First-principles data

Formula  Space group  Case  Functional  Remark  Result
titanium-doped Hf0.5Zr0.5O2 in the polar Pca2_1 phase, Ti on 6.25% of cation sites  -  (111) film at -2% biaxial strain, one quasi-random Hf15Zr15Ti2O64 cell  DFT (LDA)  not checked against measurements  lattice constant a 5.139 Å; lattice constant b 4.941 Å; lattice constant c 4.965 Å
gas-phase dissociative electron attachment e⁻ + YMe2(OH) → YMe2 + OH⁻  -  -  r²SCAN-D4//ωB97X-D3(BJ)  not checked against measurements  thermochemical threshold energy at 0 K 3.62 eV
ruthenium (Ru)  P63/mmc  hop of a single Cr impurity into an adjacent Ru vacancy, 2.64 Å jump with fractional vector 0.33, 0.67, 0.5  DFT-PBEsol  not checked against measurements  energy barrier 1.59 eV
baddeleyite-type hafnium oxide  -  Re_Hf defect, net spin 3 μB at charge 0 and 2 μB at charge -1  DFT-r2SCAN  such energies were too low in their lab check  vertical photoionization energy (electron release from charge -1) 1.43 eV
Hf(NEtMe)4 adsorbed on α-quartz SiO2(0001) with 9.7 geminal silanols per nm²  -  coverage 0.70 per nm², reacted: HfC12H33N4 (with H from the surface, on O), 1 C-H bond opened and 1 N-H bond formed  RPBE-D3//r²SCAN+rVV10  the same calculation in r2SCAN+rVV10 missed its lab check; other products may be lower  reactive adsorption energy from the gas (negative if exothermic) -1.74 eV
alpha-gallium nitride  -  nearest-neighbor F_N–As_N pair, charge 0, atom: Ga with 2 N at 1.98 to 1.99 Å, 1 As at 2.33 Å, 1 Ga at 2.48 Å and 1 F at 2.57 Å, 2.3 Å from the defect  HSE06 ΔSCF on r²SCAN geometries  such values missed their lab check, which had only other elements  core-level Ga 2p binding-energy shift (relative to the perfect crystal) -0.67 eV
amorphous In-Zn oxide (In:Zn = 1:3)  -  O atom (bonded to 1 In and 3 Zn at 1.99 to 2.22 Å), defect-free, quenched sample 3  HSE06 on r²SCAN geometries  such values missed their lab check; a learned potential made the glass  quadrupole coupling C_Q of ¹⁷O -1.82 MHz
reaction Mo(Cp)* → Mo* + (Cp)* on Mo(321)  -  -  harmonic transition-state theory on optB88-vdW//rev-vdW-DF2  the same calculation in rev-vdW-DF2 missed its lab check on barriers  log10 of the forward rate constant in s⁻¹ (200 °C) 10.0; log10 of the forward rate constant in s⁻¹ (300 °C) 10.5; log10 of the forward rate constant in s⁻¹ (400 °C) 10.9; log10 of the backward rate constant in s⁻¹ (300 °C, per site at unit coverages) 7.6
IGZO (InGaZnO4)  P2/m  Co_Ga defect, with its cations ordered, net spin 4 μB at charge 0 and 3 μB at charge -1  DD-r²SCAN + one-dimensional multiphonon theory with HSE06 coupling  other routes probably dominate; such values missed their lab check badly, and real capture can be far faster  direct multiphonon capture cross-section at 300 K (electron capture at charge 0) 1.1e-18 cm²; direct multiphonon capture cross-section at 300 K (hole capture at charge -1) 6.8e-20 cm²
one Ca atom on free-standing monolayer h-BN with a six-atom hole (one ring) whose 6 rim atoms each carry one H  -  -  rev-vdW-DF2 on r²SCAN+rVV10 geometries  not checked against measurements  barrier to pass through the sheet from where it lands 1.47 eV
H-capped Si(100)-(2×1) dimer surface, one H per dimer atom, after I substitution of 3.4 H per square nanometre  -  1.18 nm² cell  r²SCAN+rVV10  from a provisional projection  mean I-Si ICOHP (added I bonded to 1 Si) -5.39 eV; mean I-Si bond order ICOBI (added I bonded to 1 Si) 0.94
amorphous oxide with a metal composition of In:Ga:Zn = 1:3:2  -  In atom (neighbours O at 2.10, 2.12, 2.14, 2.16, 2.20 and 2.48 Å; nearest metal Ga at 2.93 Å; 4.51 Å from the defect) at an O vacancy (charge +1; the missing O was bonded to 1 Ga and 3 Zn; nearest metals Zn at 1.4 Å, Ga at 1.6 Å, Ga at 3.2 Å, Zn at 3.2 Å and Ga at 3.6 Å)  HSE06 on r²SCAN geometries  not checked against measurements; a learned potential made the glass; this method's Ga and In couplings were 30 to 70% too small in two measured radicals; the isotropic part lacks core polarization; this form is never the stable one in HSE06  isotropic ¹¹⁵In hyperfine coupling 14.5 MHz; principal ¹¹⁵In hyperfine value (smallest in size) 14.0 MHz; principal ¹¹⁵In hyperfine value (middle in size) 14.2 MHz; principal ¹¹⁵In hyperfine value (largest in size) 15.4 MHz
surface step CH3C(O)CC(CH2)O* + O* → CH3C(O)CC(CH)O* + OH* on the (211) face of iridium  -  -  optB88-vdW//rev-vdW-DF2  the same calculation in rev-vdW-DF2 missed its lab check  activation barrier from the separately adsorbed reactants 1.60 eV
clean (111) surface of rhodium  -  Nb atom (in Cl4Nb; bonded to 4 Cl, and to 3 Rh of the surface) of reacted NbCl5 (split into Cl4Nb (on Rh) and Cl (on Rh)), coverage 1.01 per nm²  r²SCAN on r²SCAN+rVV10 geometries  other products may be lower  Bader charge of Nb (ground state) 1.90 e; Bader charge of Nb (with the core hole, counting its charge) 1.49 e; adsorbate's gain of Bader electrons with the core hole (which overstates the charge transfer) 1.23
interstitial hydrogen in amorphous indium zinc oxide (In:Zn = 2:1)  -  168-atom sample no. 3  DD-PBE0  a learned potential made the glass; the activation energy is too high, to judge by measurements  long-range migration barrier from the deepest site (charge +1) 1.75 eV
Co3ZrB2  R-3m  r2SCAN structure  HSE06 + Boltzmann transport with a constant mean free path  the same calculation in r2SCAN missed its lab check; so anisotropic that a polycrystal's value can lie far from the mean  ordinary weak-field Hall coefficient at 295 K (negative if electron-like) (field along a) 3.38 ×10⁻¹⁰ m³/C; ordinary weak-field Hall coefficient at 295 K (negative if electron-like) (field along c) -0.884 ×10⁻¹⁰ m³/C; ordinary weak-field Hall coefficient at 295 K (negative if electron-like) (averaged over directions) 1.96 ×10⁻¹⁰ m³/C
gas-phase dissociation Mo(NtBu)2(NH2)⁻ → Mo(NtBu)(NH2)⁻ + NtBu  -  -  ωB97M-V//ωB97X-D3(BJ)  not checked against measurements  dissociation energy at 0 K 4.98 eV
polar orthorhombic (Pca21) ZrO2 with Bi on 18.8% of the cation sites and compensating vacancies on 4.69% of the O sites  -  stress-free, one quasi-random Zr26Bi6O61 cell, single domain, axis 1 the long one and 3 along the polarization as counted from fluorite  DFT-r2SCAN  not checked against measurements; a more distorted form of the stress-free polar phase is lower  piezoelectric constant d33,f of a clamped film (along c) -2.90 pm/V
Cu2O(100) with 5.6 bridging OH per nm² (a model of copper's native oxide)  -  reaction Ru(EtCp)2 → C14H17Ru* + H* (by C-H scission, and then H2O leaves to the gas; Ru(EtCp)2 = bis(ethylcyclopentadienyl)ruthenium) at a full inhibitor layer of aniline (bound by aniline + OH* → C6H6N* + H2O; 4.2 per nm²), less one molecule per cell,, 1.43 nm² cell, gas at 10 Pa  transition-state theory on optB88-vdW//r²SCAN+rVV10  not checked against measurements; an unconfirmed saddle; with estimated vibrations  log10 of the net rate per site in s⁻¹, ignoring competing reactions (150 °C) -11.9; log10 of the net rate per site in s⁻¹, ignoring competing reactions (250 °C) -9.1; log10 of the net rate per site in s⁻¹, ignoring competing reactions (350 °C) -7.2
hydroxylated anatase TiO2(001) at a terminal OH coverage of 4.7 nm⁻²  -  C atom (in C4H12N2Ti; bonded to 3 H and N; one of 4 alike) of the adsorbed product of the step O-H* + O-Ti(NMe2)3* → (O)2Ti(NMe2)2* + HNMe2 (earlier: Ti(NMe2)4 binds at O-H and loses NMe2 as HNMe2), coverage 0.78 per nm²  r²SCAN+rVV10  the real surface's full reconstruction is left out; the product may have lower forms  shortest bond length C-H 1.09 Å; longest bond length C-H 1.10 Å; bond length C-N 1.45 Å; height above the adsorbate-free surface's top heavy atom 2.7 Å
clean AlN(10-10)  -  neutral In atom on Al's site, 1.23 nm² cell  r²SCAN+rVV10  -  mean length of the In atom's bonds to the host (in the top atomic layer) 2.08 Å; mean length of the In atom's bonds to the host (in the second atomic layer) 2.11 Å; mean length of the In atom's bonds to the host (in the third atomic layer) 2.12 Å; mean length of the In atom's bonds to the host (in the fourth atomic layer) 2.10 Å; mean length of the In atom's bonds to the host (in the sixth atomic layer) 2.09 Å
gaseous HfO(OH)2  -  name: dihydroxooxohafnium  ωB97M-V//ωB97X-D3(BJ)  -  O 2p share of the orbital emptied by vertical ionization 84 %; Hf 5d share of the orbital emptied by vertical ionization 12 %; root-mean-square radius of the orbital emptied by vertical ionization 1.1 Å
amorphous oxide with a metal composition of In:Ga:Zn = 3:2:1  -  In atom (with a share of the trapped electrons; neighbours O at 2.13, 2.17 and 2.18 Å; nearest metal In at 2.87 Å; 2.81 Å from the defect) at interstitial H (charge -1; as a hydroxyl; nearest metals Zn at 2.5 Å, Ga at 2.5 Å, In at 2.7 Å, In at 2.8 Å and Ga at 3.0 Å)  DFT-r2SCAN  such values missed their lab check, which had only other elements; a learned potential made the glass; metals trap two of the electrons, and in HSE06 such forms are almost never as stable as charge +1; the sign means little, as η is near 1  quadrupole coupling C_Q of ¹¹⁵In -234 MHz; field-gradient asymmetry η 0.90
Ni at the coincidence interface of Cu(111) with N-terminated WC-type TaN(0001)  -  one solute atom per 0.66 nm², matched at 4:3 surface cells, rotated by 30°, TaN strained by -0.6% and -0.6%  DFT-r2SCAN  not checked against measurements; an idealized interface, with no sites tried inside the TaN; the fracture surfaces are metastable  free-surface segregation energy from a substitutional site in bulk Cu (negative if bound) (solute on the TaN fracture surface) 0.00 eV